Calculated properties

Compound	Case	Theory	Remark	Stable charge across the gap of amorphous InGa3Zn2O8 [e]
near-interfacial V_O defect containing 2 added H atoms, a-HfO2 on a-InGa3Zn2O8	1.4 Å deep in a-InGa3Zn2O8, measured from interface 1	HSE06 hybrid DFT	one site in one model; shallow levels aren't counted; the passivant doesn't stay bonded at the defect; includes a wider rearrangement of the stack	4